Calculated properties

TiO2 in Fd-3m, +2.25% biaxial strain in the (001) plane, other dimensions held
functional: HSE06 hybrid DFT
calculated VBM–CBM gap: 4.8 eV
experiment: unstrained TiO2 (anatase, I41/amd): band gap = 3.2 eV (bulk)

monoclinic Si4GeCSn2 in Cm, monoclinic, ε_biax = +0.75% in the (001) plane
functional: DFT (PBEsol)
D(E) averaged from about 0.2 eV below to about 0.2 eV above EF: 0.120 states/eV per atom
E(ε) − E(0): 1.001 meV atom⁻¹
direction-averaged in-plane stress σip (positive for tension): 1.095 GPa

trigonal NbMo2S3Se3 in P3m1, trigonal
functional: PBE+D3(BJ)
E_form: -0.9 eV per atom

tetragonal In3AsSb2 in I-4m2, tetragonal
functional: PET-MAD-S 1.6 (machine-learned potential)
E_form: -0.3 eV per atom